Y5GeTe4 in I4/m | r2SCAN+rVV10 | photon-energy span of the optically clear window above the lowest-lying plasmon mode 0.00 eV | width of the hyperbolic energy window 0.00 eV | metric chroma (C*) 4 | CIELAB L* 61 | colour coordinate a* -4 | CIELAB b* 1
Na₂TlW₂Mo₂O₁₂ in P4₂/nnm | r²SCAN | photon-energy span of the optically clear window above the lowest-lying plasmon mode 0.00 eV | width of the hyperbolic energy window 0.00 eV | metric chroma (C*) 20 | CIELAB L* 35 | colour coordinate a* 20 | CIELAB b* -1
rock-salt lutetium monotelluride | r²SCAN | photon-energy span of the optically clear window above the lowest-lying plasmon mode 0.00 eV | width of the hyperbolic energy window 0.00 eV | metric chroma (C*) 46 | CIELAB L* 72 | colour coordinate a* -6 | CIELAB b* 45
Sc₂ZrN₃ in P3̄m1 | r²SCAN | photon-energy span of the optically clear window above the lowest-lying plasmon mode 0.60 eV | width of the hyperbolic energy window 0.09 eV | metric chroma (C*) 50 | CIELAB L* 38 | colour coordinate a* 45 | CIELAB b* -21